Calculated properties

| Compound | Symmetry | Case | Method | Principal component of A(¹⁴N) with the smallest absolute value [MHz] | ¹⁴N principal hyperfine coupling constant (middle by magnitude) [MHz] | Principal ¹⁴N hyperfine coupling constant of largest magnitude [MHz] | Core-polarization contribution to the ¹⁴N isotropic hyperfine coupling constant [MHz] |
|---|---|---|---|---|---|---|---|
| beta-silicon nitride | P63/m | native nitrogen interstitial (N_i), charge 0, spin 1/2, about Cs symmetry, nucleus: N with 1 N at 1.31 Å and 2 Si at 1.68 to 1.83 Å, part of the defect and with the most spin | HSE06 | -10.1 | -10.6 | 62.0 | -23.4 |
| wurtzite gallium nitride | - | hydrogen–vacancy defect pair (H_i–V_Ga), charge 0, spin 1, about Cs symmetry, nucleus: N with 3 Ga at 1.88 to 1.89 Å, 3.41 Å from the atom with the most spin | HSE06 | 5.44 | 5.96 | 14.3 | -3.05 |